Sr3Pt7Au2 (C2/m, monoclinic), neutral platinum vacancy (6-fold site), 36-atom simulation cell; HISS; density of states within about 0.4 eV of the Fermi level: 0.326 states/eV per atom
FeCoPt4Ni3 (Cm, monoclinic); BEEF-vdW; density of states within about 0.4 eV of the Fermi level: 1.128 states/eV per atom; spin polarisation near the Fermi level: -45.64 %; largest spin moment on one atom: 2.988 μB
Sc5PtAu4 (P4/mmm, tetragonal); PBEsol; density of states within about 0.4 eV of the Fermi level: 0.817 states/eV per atom
ordered Hf0.5Zr0.5Ir2 (F-43m, cubic); MS-B86bl; density of states within about 0.4 eV of the Fermi level: 0.926 states/eV per atom
Zr2Si (I4/mcm), Cu substituting for Si, 1 in 8; MVS; density of states within about 0.4 eV of the Fermi level: 0.626 states/eV per atom
TaMo2ReSe8 (Pmm2, orthorhombic), niobium replacing molybdenum (site 2 of 2), site fraction 1/4; rVV10; density of states within about 0.4 eV of the Fermi level: 0.387 states/eV per atom; net spin moment of the cell: 0.000 μB; largest spin moment on one atom: 0.000 μB
NbS (P3m1, trigonal), barium replacing niobium, site fraction 1/18; r2SCAN; density of states within about 0.4 eV of the Fermi level: 0.608 states/eV per atom
Ta2Ru3Rh3 (Pm, monoclinic); HSE06; density of states within about 0.4 eV of the Fermi level: 0.590 states/eV per atom; energy of mixing from TaRh3 and TaRu3 in the P63/mmc structure: -30.71 meV/atom
ZrCuAl (P31m, trigonal), neutral copper-on-aluminum antisite defect, 27-atom simulation cell; HSE03+SOC; density of states within about 0.4 eV of the Fermi level: 0.445 states/eV per atom
MoSi2-type Ti2Pd (I4/mmm), As substituting for Ti, 1 in 18; SG4; density of states within about 0.4 eV of the Fermi level: 0.830 states/eV per atom
AgIn (P6/mmm, hexagonal), lead replacing silver, site fraction 1/18; r2SCAN; density of states within about 0.4 eV of the Fermi level: 0.322 states/eV per atom
MgLa2Zn4Si3 (P-4m2, tetragonal), nickel replacing zinc (site 3 of 3), 25% Ni-doped; r2SCAN; density of states within about 0.4 eV of the Fermi level: 0.344 states/eV per atom
Nb3Co2RuSi3 (Amm2); PBEsol; density of states within about 0.4 eV of the Fermi level: 0.793 states/eV per atom; spin polarisation near the Fermi level: -0.76 %; largest spin moment on one atom: 0.269 μB; energy of mixing from NbRuSi and NbCoSi in the P-62m structure: 6.777 meV/atom
NbV4B6 (Cmmm, orthorhombic); HSE06; density of states within about 0.4 eV of the Fermi level: 0.268 states/eV per atom
Li2ReO3 (R-3c, rhombohedral); r2SCAN+D3(BJ); density of states within about 0.4 eV of the Fermi level: 0.117 states/eV per atom; spin polarisation near the Fermi level: 14.46 %; largest spin moment on one atom: 1.786 μB
Ir3S8 (R-3, rhombohedral), selenium replacing sulfur (4-fold site), site fraction 1/24; vdW-DF2; density of states within about 0.4 eV of the Fermi level: 0.328 states/eV per atom